First-principles data

| Crystal | experiment | Theory | Result |
|---|---|---|---|
| cubic Lu$_2$O$_3$(100) deposited on SiO$_2$(001) (P4$_1$2$_1$2) | - | r2SCAN+rVV10 with HSE06 band edges | valence band offset of Lu$_2$O$_3$ with respect to SiO$_2$ 1.25 eV; conduction band offset of Lu$_2$O$_3$ with respect to SiO$_2$ -0.594 eV |
| tetragonal ZnSiAs$_2$(110) deposited on α-SrTa$_2$O$_6$(001) | - | r2SCAN+rVV10 with HSE06 band edges | valence band offset of ZnSiAs$_2$ with respect to SrTa$_2$O$_6$ 3.51 eV; conduction band offset of ZnSiAs$_2$ with respect to SrTa$_2$O$_6$ 0.402 eV |
| grossite CaAl$_4$O$_7$(100) deposited on zinc-blende BeTe(100) | - | r2SCAN+rVV10 with HSE06 band edges | valence band offset of CaAl$_4$O$_7$ with respect to BeTe -3.31 eV; conduction band offset of CaAl$_4$O$_7$ with respect to BeTe 0.183 eV |
| cubic CdF$_2$(110) deposited on double perovskite Ca$_3$WO$_6$(010), lattice match 2 | - | r2SCAN+rVV10 with HSE06 band edges | valence band offset of CdF$_2$ with respect to Ca$_3$WO$_6$ -2.55 eV; conduction band offset of CdF$_2$ with respect to Ca$_3$WO$_6$ -1.94 eV |
| P212121 BaSiO3(001) on P-4m2 AlInP2(001) [zincblende (100)] | - | r2SCAN+rVV10 with HSE06 band edges | valence band offset of BaSiO$_3$ with respect to AlInP$_2$ -3.02 eV; conduction band offset of BaSiO$_3$ with respect to AlInP$_2$ 1.26 eV |
| cubic Rb$_2$O(111) deposited on tetragonal Na$_2$HgO$_2$(110), lattice match 4 | - | r2SCAN+rVV10 with HSE06 band edges | valence band offset of Rb$_2$O with respect to Na$_2$HgO$_2$ 2.13 eV; conduction band offset of Rb$_2$O with respect to Na$_2$HgO$_2$ 2.09 eV |
| orthorhombic CaZrO$_3$(001) deposited on cubic CdTe(110) | - | r2SCAN+rVV10 with HSE06 band edges | valence band offset of CaZrO$_3$ with respect to CdTe -2.44 eV; conduction band offset of CaZrO$_3$ with respect to CdTe 1.90 eV |
| Pnma LaInO3(100) on P63/mmc SrCuAs(10-12) | - | r2SCAN+rVV10 with HSE06 band edges | valence band offset of LaInO$_3$ with respect to SrCuAs -3.74 eV; conduction band offset of LaInO$_3$ with respect to SrCuAs 0.0826 eV |
| Fm-3m PbF2(111) on P-3m1 MgI2(0001) | - | r2SCAN+rVV10 with HSE06 band edges | valence band offset of PbF$_2$ with respect to MgI$_2$ -0.704 eV; conduction band offset of PbF$_2$ with respect to MgI$_2$ 0.586 eV |
| tetragonal La$_2$O$_2$Te(102) deposited on tetragonal PbTiO$_3$(100) | - | r2SCAN+rVV10 with HSE06 band edges | valence band offset of La$_2$O$_2$Te with respect to PbTiO$_3$ 1.65 eV; conduction band offset of La$_2$O$_2$Te with respect to PbTiO$_3$ 1.41 eV |
| rhombohedral RbLaO$_2$(10$\bar{1}$4) deposited on half-Heusler YPtSb(110) | - | r2SCAN+rVV10 with HSE06 band edges | valence band offset of RbLaO$_2$ with respect to YPtSb -3.76 eV; conduction band offset of RbLaO$_2$ with respect to YPtSb 0.340 eV |
| cubic SrTiO$_3$(110) deposited on orthorhombic BaTiO$_3$(010), lattice match 2 | the interface of SrTiO3 with BaTiO3: valence band offset 0 eV (in size) | r2SCAN+rVV10 with HSE06 band edges | valence band offset of SrTiO$_3$ with respect to BaTiO$_3$ 0.0529 eV; conduction band offset of SrTiO$_3$ with respect to BaTiO$_3$ -0.127 eV |
| Fm-3m Xe(110) on R-3m SrCN2(11-20), fit 2 | - | r2SCAN+rVV10 with HSE06 band edges | valence band offset of Xe with respect to SrCN$_2$ -3.27 eV; conduction band offset of Xe with respect to SrCN$_2$ -0.704 eV |
| cubic ScN(100) deposited on triclinic HfZrO$_4$(001) [baddeleyite (001)], lattice match 2 | - | r2SCAN+rVV10 with HSE06 band edges | valence band offset of ScN with respect to HfZrO$_4$ 2.10 eV; conduction band offset of ScN with respect to HfZrO$_4$ -2.34 eV |
| cubic KCl(100) deposited on half-Heusler YNiSb(100) | - | r2SCAN+rVV10 with HSE06 band edges | valence band offset of KCl with respect to YNiSb -5.71 eV; conduction band offset of KCl with respect to YNiSb 0.485 eV |
| cubic NaF(100) deposited on cubic antiperovskite Ca$_3$PN(100), lattice match 3 | - | r2SCAN+rVV10 with HSE06 band edges | valence band offset of NaF with respect to Ca$_3$PN -6.36 eV; conduction band offset of NaF with respect to Ca$_3$PN 0.859 eV |